1. orthorhombic Sc3Ir [Cmcm, No. 63], interstitial He atom: DFT-r2SCAN change in total cell magnetisation on addition of one helium atom 0.34 μ_B
2. cubic Mg4Al6O12Te [I-43m, No. 217]: DFT-r2SCAN mass density 2.92 g/cm3, energy relative to competing phases 32 meV/atom, cohesive energy 5.85 eV/atom
3. monoclinic CsSrMnCrN4 [P2_1, No. 4]: DFT-r2SCAN maximum local moment m_max 2.38 μ_B, spontaneous magnetization 0.00 T, unsigned degree of spin polarisation at EF 0.00 %
4. hexagonal RbHf4N5 [P-6m2, No. 187]: DFT-r2SCAN mass density 10.79 g/cm3, energy relative to competing phases 106 meV/atom, cohesive energy 6.61 eV/atom, electronic density of states at the Fermi level N(EF) 0.18 per eV per atom